Computed values

MgS in P4₂/mnm | rVV10 | computed band gap: 3.23 eV